Q: What does r2SCAN+D3(BJ)-ATM give for the (100) surface of ScAsS (P4/nmm) (7.3 Å film)?
A: The ionization energy is 5.12 eV.